{"formula": "hexagonal Ga1 In1 S3", "sg": "P61, #169", "xc": "GGA-PBEsol", "remark": "doubtful: two programs disagree under PBEsol", "hole effective mass mh* harmonically averaged over directions [m_0]": 4.575}
{"formula": "tetragonal Mo4 Ti3", "sg": "I4/mmm, #139", "case": "pressurized to 5 GPa", "xc": "vdW-DF2", "V/N [Å³/atom]": 16.5}